{"compound": "fluorinated (001)-oriented m-HfO₂ slab with 7.6 bridge-bonded F atoms per nm²", "system": "C atom (bonded to 3 H and C) of intact adsorbed acetic acid, adsorbate coverage of 0.95 per nm²", "method": "r2SCAN ΔSCF on r2SCAN+rVV10 geometries", "remark": "its lab check passed, but had no case like this; one of several forms of this termination; the surface is metastable, as it has a lower form", "C 1s core ionization energy (relative to the vacuum level of the surface with no adsorbate, calibrated using one experimental peak) [eV]": 291.54}
{"compound": "bare Ru(0001) slab", "system": "C atom (bonded to H, 2 C and Hf; C-C 1.43 to 1.46 Å, C-Hf 2.38 Å) of intact adsorbed Hf(MeCp)2Me(OMe), adsorbate coverage of 0.63 per nm²", "method": "RPBE ΔSCF on r2SCAN+rVV10 geometries", "remark": "its lab check passed, but had no case like this; partly dissociated, with a bond stretched by over 18%; at best metastable, as a reacted form is lower", "C 1s binding energy (referenced to the Fermi level, calibrated to one measured line) [eV]": 283.95}
{"compound": "a-SiO₂ capped with 2.1 trimethylsiloxy and 2.1 OH groups per nm²", "system": "C atom (in C4H8O; bonded to H, O and C, and to C of the surface) of reacted butanal (turned into C5H11O (with CH3 from the slab, on Si)), adsorbate coverage of 0.69 per nm²", "method": "r2SCAN ΔSCF on r2SCAN+rVV10 geometries", "remark": "its lab check passed, but had no case like this; one small patch, and a learned potential made the glass; the surface is metastable, as it has a lower form; other products may be lower", "C 1s core ionization energy (relative to the vacuum level of the surface with no adsorbate, calibrated using one experimental peak) [eV]": 291.20}